[PBE] CSi2O6 (space group C222): formation energy from the elements = -2.08 eV per atom
[Tersoff (force field)] Ge-III, uniaxially strained by +1.2% along [110] (remark: without LO-TO splitting): highest optical phonon frequency at Γ = 289 cm^-1; vs experiment: unstrained Ge (diamond type, Fd-3m): highest zone-centre phonon = 301 cm⁻¹ (Raman scattering)